[HSE06 on r²SCAN geometries] gallium monoarsenide (space group No. 216), Te_As at the Ga core of the 30° Shockley partial dislocation, Burgers vector 1/6⟨112⟩, line along ⟨110⟩, glide plane (111), core structure: glide set, with its core atoms paired along the line, one defect per 16.0 Å of line (remark: the same calculation in r2SCAN missed its lab check in Si; includes the potential of a charged line, which depends on the cell): dislocation binding energy for a Fermi level 0.42 eV above the valence band maximum, positive if attractive = 0.42 eV, dislocation binding energy for a Fermi level 1.27 eV above the valence band maximum, positive if attractive = 0.42 eV
[HSE06 on r²SCAN geometries] carborundum (space group No. 186), V_Si at the C-core 30° Shockley partial dislocation on the basal plane, 4H polytype, Burgers vector 1/3⟨1-100⟩, line along ⟨11-20⟩, glide plane (0001), core structure: glide set, with its core atoms paired along the line, one defect per 12.3 Å of line (remark: the same calculation in r2SCAN missed its lab check in Si; a neighbour fills the vacancy at the core or in the bulk): dislocation binding energy for a Fermi level 0.46 eV above the valence band maximum, positive if attractive = 1.64 eV, dislocation binding energy for a Fermi level 2.39 eV above the valence band maximum, positive if attractive = 3.17 eV
[RPBE on PBEsol geometries] molybdenum (space group No. 229), Ir_Mo at the 1/2⟨111⟩ screw dislocation, 1/2⟨111⟩ dislocation, line along ⟨111⟩, one defect every 8.1 Å along the dislocation (remark: the same calculation in r2SCAN missed its lab check in other metals): defect–dislocation binding energy, positive for attraction = 0.78 eV
[HSE06 on r²SCAN geometries] Si (space group Fd-3m), In on Si's site at the 30° Shockley partial, Burgers vector 1/6⟨112⟩, line along ⟨110⟩, glide plane (111), core structure: glide set, with its core atoms paired along the line, one defect per 15.4 Å of line (remark: the same calculation in r2SCAN missed its lab check): defect–dislocation interaction energy at defect charge q = -1, with attraction counted as positive = 0.52 eV, defect–dislocation interaction energy at defect charge q = 0, with attraction counted as positive = 0.74 eV
[r²SCAN on PBEsol geometries] elemental tantalum (space group No. 229), C on an interstitial site at the 1/2⟨111⟩ dislocation of screw character, 1/2⟨111⟩ dislocation, line along ⟨111⟩, one defect every 8.5 Å along the dislocation (remark: this method missed its lab check): defect–dislocation binding energy, positive for attraction = 0.41 eV
[HSE06 on r²SCAN geometries] aluminium nitride (space group No. 186), V_Al at the c-type threading screw dislocation, [0001] Burgers vector, [0001] line, energetically preferred core among those found, defect–defect distance along the line 10.0 Å (remark: the same calculation in r2SCAN missed its lab check in Si; the core shifts or is rebuilt, so it depends on the defects' spacing): dislocation binding energy for a Fermi level 1.8 eV above the valence band maximum, positive if attractive = 9.05 eV, dislocation binding energy for a Fermi level 3.94 eV above the valence band maximum, positive if attractive = 4.34 eV
[RPBE on PBEsol geometries] copper (space group No. 225), substitutional Ge on the Cu site at the 1/2⟨110⟩ 60° dislocation, 1/2⟨110⟩(111) slip system, dislocation line along ⟨110⟩, one defect every 7.6 Å along the dislocation (remark: the same calculation in r2SCAN missed its lab check): defect–dislocation binding energy, positive for attraction = 0.10 eV
[RPBE] cobalt metal (space group No. 194), Mo substituting for Co at the basal ⟨a⟩ edge dislocation, b = 1/3⟨11-20⟩, ξ ∥ ⟨1-100⟩, gliding on (0001), periodic images of the defect 8.7 Å apart along the line (remark: the same calculation in r2SCAN missed its lab check in other metals): defect–dislocation binding energy, positive for attraction = 0.13 eV
[RPBE on PBEsol geometries] wolfram (space group No. 229), C on an interstitial site at the 90° (edge) 1/2⟨111⟩ dislocation, 1/2⟨111⟩(110) slip system, dislocation line along ⟨112⟩, one defect every 7.7 Å along the dislocation (remark: the same calculation in r2SCAN missed its lab check): defect–dislocation binding energy, positive for attraction = 1.95 eV
[RPBE on PBEsol geometries] iridium (space group No. 225), substitutional Au on the Ir site at the 1/2⟨110⟩ 60° dislocation, 1/2⟨110⟩(111) slip system, dislocation line along ⟨110⟩, one defect every 8.1 Å along the dislocation (remark: the same calculation in r2SCAN missed its lab check in other metals): defect–dislocation binding energy, positive for attraction = 0.77 eV
[r²SCAN on RPBE geometries] nickel (space group No. 225), N on an interstitial site at the 90° (edge) 1/2⟨110⟩ dislocation, 1/2⟨110⟩(111) slip system, dislocation line along ⟨112⟩, one defect every 8.7 Å along the dislocation (remark: this method missed its lab check): defect–dislocation binding energy, positive for attraction = 0.66 eV
[RPBE on PBEsol geometries] Rh (space group Fm-3m), interstitial N at the 1/2⟨110⟩ 60° dislocation, Burgers vector 1/2⟨110⟩, line along ⟨110⟩, glide plane (111), one defect per 8.0 Å of line (remark: the same calculation in r2SCAN missed its lab check in other metals): defect–dislocation binding energy, positive for attraction = 1.03 eV
[HSE06 on r²SCAN geometries] gallium mononitride (space group No. 186), H_i at the mixed-type threading dislocation (b = a+c), b = 1/3⟨11-23⟩, line direction [0001], slip plane (1-100), lowest-energy core found, one defect every 10.4 Å along the line (remark: the same calculation in r2SCAN missed its lab check in Si; may not be converged with the cell's size): defect–dislocation interaction energy at defect charge q = +1, with attraction counted as positive = 2.39 eV, defect–dislocation interaction energy at defect charge q = -1, with attraction counted as positive = 3.64 eV
[r²SCAN on PBEsol geometries] elemental ruthenium (space group No. 194), Ir substituting for Ru at the basal ⟨a⟩ edge dislocation, b = 1/3⟨11-20⟩, ξ ∥ ⟨1-100⟩, gliding on (0001), periodic images of the defect 9.3 Å apart along the line (remark: this method missed its lab check in other metals): defect–dislocation binding energy, positive for attraction = 0.07 eV
[HSE06 on r²SCAN geometries] germanium (space group No. 227), Cu interstitial at the 90° Shockley partial dislocation, Burgers vector 1/6⟨112⟩, line along ⟨110⟩, glide plane (111), core structure: glide set, with the double-period reconstruction, one defect per 16.1 Å of line (remark: the same calculation in r2SCAN missed its lab check in Si; an electronic state is unsure): dislocation binding energy for a Fermi level 0.04 eV above the valence band maximum, positive if attractive = 0.49 eV, dislocation binding energy for a Fermi level 0.61 eV above the valence band maximum, positive if attractive = 0.95 eV
[HSE06 on r²SCAN geometries] carbon (space group No. 227), V_C at an undissociated 60° perfect dislocation, Burgers vector 1/2⟨110⟩, line along ⟨110⟩, glide plane (111), core structure: glide set, with a 5/7 ring and its core atoms paired along the line, one defect per 10.1 Å of line (remark: the same calculation in r2SCAN missed its lab check in Si): defect–dislocation interaction energy at E_F = E_g/2 above the VBM, attraction counted as positive, charge 0 at the core and -1 in bulk = 4.68 eV, defect–dislocation interaction energy at defect charge q = 0, with attraction counted as positive = 5.05 eV, defect–dislocation interaction energy at defect charge q = -1, with attraction counted as positive = 3.65 eV